DFT results

crystal & case & method & remark & distance from the vacant site to Ga (the 4 nearest Ga) [Å] \\
\hline
GaAs & vacancy on As's site, in the q = +3 charge state & r2SCAN meta-GGA & a lower structure may have been missed; this charge state may not be the stable one & 2.98 \\